DFT results

r2SCAN meta-GGA gives Ca3Pm2UN6 (C2/m, #12) a nearest neighbours (U–N) of 2.22 Å, a nearest neighbours (Pm–N) of 2.49 Å and a nearest neighbours (Ca–N) of 2.51 Å.

r²SCAN+U predicts that Bi2CuF11 (P-1, #2) has a nearest neighbours (Cu–F) of 1.88 Å and a nearest neighbours (Bi–F) of 1.98 Å.

r2SCAN meta-GGA gives Mg2Pd5As (Pbam) a nearest neighbours (Pd–As) of 2.56 Å and a nearest neighbours (Mg–Pd) of 2.68 Å.

r2SCAN meta-GGA predicts that Ta3Pd7Au2 (I4/mmm, #139) has a nearest neighbours (Pd–Pd) of 2.78 Å, a nearest neighbours (Ta–Au) of 2.78 Å and a nearest neighbours (Ta–Pd) of 2.78 Å.